First-principles data

With HSE, we obtain for the (100) facet of orthorhombic Ti2C (space group Pnma) (film thickness 9.9 Å) an E_vac − EF of 2.42 eV.

With r²SCAN, we obtain for monoclinic Hf2Zr2VN5 (space group C2/m) a lattice parameter a of 10.55 angstrom, a b-axis lattice constant of 3.196 angstrom, a lattice parameter c of 7.781 angstrom, a theoretical density of 9.599 g/cm³, a mean nearest-neighbor separation of 2.191 angstrom and an interaxial angle β in the conventional cell of 119.4 degrees.

Calculations on tetragonal Nb2Pt (space group I4/mcm) with HSE yield a computed E_gap of 0.00 eV. As measured, Nb2Pt (P42/mnm) has a band gap of 0 eV (a metal, no gap).

Calculations on v_{Ca}^× (site 1 of 2) in monoclinic Ca3Sb2S4Te2 (space group C2/m) (33 atoms/cell) with rVV10 yield a computed max. energy gap near EF of 0.988 eV and a computed gap between the highest occupied and lowest unoccupied levels of 0.000 eV.

With PET-OMat-S (machine-learned potential), we obtain for the (11-20) facet of rhombohedral TiIr2RhAl4 (space group R-3m) (film thickness 8.5 Å) (remark: not the ground state) an E_surf of 1.38 J/m2.

With GGA-PBEsol, we obtain for tetragonal Rh4CoAl5 (space group P4/mmm) a computed E_gap of 0.00 eV.

Calculations on orthorhombic ScAsTe (space group Pnma) with r²SCAN yield a computed direct gap Eg,dir of 0.366 eV.

With HSE, we obtain for rhombohedral Ti8C4N3O (space group R-3m) a mean density of states in a window of roughly ±0.4 eV centred on EF of 0.256 states/eV per atom.

With LDA, we obtain for the (100) facet of tetragonal BaIrSnGe (space group P4/nmm) (film thickness 4.2 Å) (remark: doubtful: it includes the strain energy of another functional's geometry) an E_surf of 0.96 J/m2.

Calculations on the (100) facet of orthorhombic BiGaO3 (space group Pnma) (film thickness 8.4 Å) with HSE yield an electron affinity χ of 2.69 eV.

With GGA-PBEsol, we obtain for Ga_{Sn} in trigonal La3Ir2PtSn3 (space group P31m) (substitution level 1/9) a substitutional energy of 0.35 eV.

Calculations on v_{Se}^× (site 2 of 3) in triclinic ZnGa2SSe3 (space group P1) (35-atom host supercell, chemical potentials taken from the elemental phases) with r²SCAN yield a ΔEf of 2.79 eV.

With rev-vdW-DF2, we obtain for monoclinic ordered In0.5Ga0.5Se (space group C2/m) a conduction-band effective mass of 0.07 m₀.

Calculations on v_{Ir}^× in tetragonal Mg5IrPt4 (space group P4/mmm) (40-atom host supercell, chemical potentials taken from the elemental phases) with PET-MAD-S 1.6 (machine-learned potential) yield a ΔEf of 0.66 eV.

With HSE, we obtain for Au_{Mg} in tetragonal MgLa4Cu (space group P4/mmm) (Au doping level: 11.1%) a mean density of states in a window of roughly ±0.4 eV centred on EF of 1.008 states/eV per atom.

With HSE, we obtain for tetragonal RhAg3Zn4 (space group P4/mmm) a mean density of states in a window of roughly ±0.4 eV centred on EF of 0.208 states/eV per atom.